CH$_3$C(CH)CHC(C)CH$_2$* + O* → CH$_3$C(C)CHC(C)CH$_2$* + OH* step on the (10$\bar{1}$5) surface of Ru
functional: RPBE//rev-vdW-DF2
remark: a much lower path may exist
E$_{act}$ vs. separately adsorbed reactants: 2.30 eV

NH$_3$* + Cl* → NH$_2$* + HCl* step on the (111) surface of Mo
functional: RPBE//rev-vdW-DF2
remark: freeing the products takes more than this barrier; a reactant or product has no intact minimum
E$_{act}$ vs. separately adsorbed reactants: 1.79 eV

CH$_3$CHC(O)CHCHCHC* + O* → CH$_2$CHC(O)CHCHCHC* + OH* step on the (111) surface of Rh
functional: rev-vdW-DF2
remark: this method missed its lab check; the barrier may be too low, as DFT didn't follow the whole path
E$_{act}$ vs. separately adsorbed reactants: 1.21 eV

reaction Ir(cod)* + O* → Ir(cyclo[CCH2CH2CHCHCH2CH2CH])* + OH* on Ir(211), cod: 1,5-cyclooctadiene
functional: rev-vdW-DF2
remark: this method missed its lab check
E$_{act}$ vs. separately adsorbed reactants: 1.13 eV

WO$_2$Cl$_2$* + Al* → WO$_2$Cl* + AlCl* step on the (110) surface of W
functional: rev-vdW-DF2
remark: this method missed its lab check; a pose with a barely broken bond is lower; the barrier may be too low, as DFT didn't follow the whole path
E$_{act}$ vs. separately adsorbed reactants: 0.21 eV